Computed values

tetragonal Cu1 Nb2 Ru1 (P4/mmm)
functional: PBE+D2
D(E) averaged from about 0.2 eV below to about 0.2 eV above E_F: 0.791 states/eV per atom
mean magnitude of the group velocity on the Fermi surface: 3.317 10⁵ m/s

cubic Li2 Na1 Sb1 (Fm-3m), at 7.5 GPa
functional: PET-MAD-S 1.6+D3(BJ) (machine-learned potential)
average κ_L at 300 K: 13.24 W/m-K
average κ_L at 300 K (isotopically pure): 14.33 W/m-K